Simulation summary

When the reaction Hf(NMe2)4 → Hf(NMe2)3* + NMe2* (Hf(NMe2)4 = tetrakis(dimethylamido)hafnium) at a full inhibitor layer of octylphosphonic acid (bound by OctPO3H2 → PC8H18O3* + ½ H2; 5.4 per nm²) on Cu (111), bare (1.48 nm² periodic slab model) is calculated with rev-vdW-DF2//r²SCAN+rVV10 (remark: not checked against measurements; a surface atom is drawn up, over an unknown barrier; from a constrained structure, not a true saddle; its electronic state is in doubt; the inhibitors move aside, over an unknown barrier), the ETS relative to the separated reactants is 3.94 eV and the activation energy Ea referenced to the adsorbed state is 4.41 eV.

When the reaction C5H9O2* + H2 → tBuCOOH + H* at a full inhibitor layer of pivalic acid (bound by tBuCOOH → C5H9O2* + ½ H2; 3.8 per nm²) on bare Ru(0001) (1.57 nm² cell) is calculated with optB88-vdW//r²SCAN+rVV10 (remark: r2SCAN+rVV10 missed its lab check on layers' densities and losses), the ETS relative to the separated reactants is 0.27 eV, the final-state energy with products adsorbed, relative to reactants at infinite separation is -0.14 eV, the E(separated products) − E(separated reactants) is 0.96 eV and the energy cost of desorbing the volatile by-product is 1.10 eV.

When the reaction O-H* + ZrCp(NMe2)3 → O-Zr(C5H5)(NMe2)2* + HNMe2 (ZrCp(NMe2)3 = (cyclopentadienyl)tris(dimethylamido)zirconium) at a full inhibitor layer of (dimethylamino)trimethylsilane (bound by SiMe3(NMe2) + H* → SiC3H9* + C2H7N; 2.5 per nm²) on amorphous HfO2 with 6.7×10¹⁴ OH/cm² (1.19 nm² periodic slab model) is calculated with optB88-vdW//r²SCAN+rVV10 (remark: not checked against measurements; a surface atom is drawn up, over an unknown barrier; an unconfirmed saddle; one patch of a glass that a learned potential made), the ETS relative to the separated reactants is 0.85 eV and the activation energy Ea referenced to the adsorbed state is 1.93 eV.

When the reaction Co(CO)3(NO) → O* + C3CoNO3* on bare TiN(100) (1.16 nm² cell) is calculated with r²SCAN+rVV10 (remark: this method missed its lab check on barriers; its electronic state is in doubt; other bonds change too), the ETS relative to the separated reactants is -1.95 eV.

We ran rev-vdW-DF2//r²SCAN+rVV10 on the reaction Mo(PhEt)2 → C16H19Mo* + H* (by C-H scission; Mo(PhEt)2 = bis(ethylbenzene)molybdenum) at a full inhibitor layer of butanethiol (bound by BuSH → C4H9S* + ½ H2; 6.1 per nm²) on W (110), bare (1.48 nm² periodic slab model) (remark: not checked against measurements; a structure isn't fully relaxed; from a constrained structure, not a true saddle; the inhibitors move aside, over an unknown barrier) and found that its ETS relative to the separated reactants is 6.11 eV, its activation energy Ea referenced to the adsorbed state is 6.59 eV and its ΔE‡ shift of the TS level by the inhibitor (inhibited − uninhibited, best site on each) is 9.36 eV.

We ran r²SCAN+rVV10 on the reaction O-H* + HfCl4 → O-HfCl3* + HCl at a full inhibitor layer of (dimethylamino)trimethylsilane (bound by SiMe3(NMe2) + H* → SiC3H9* + C2H7N; 2.5 per nm²) on (101) surface of α-cristobalite SiO2 with 4.9 single Si-OH groups per nm² (1.63 nm² periodic slab model) (remark: not checked against measurements; from a constrained structure, not a true saddle; the true top may be higher) and found that its ETS relative to the separated reactants is 0.29 eV and its ΔE‡ shift of the TS level by the inhibitor (inhibited − uninhibited, best site on each) is 1.09 eV.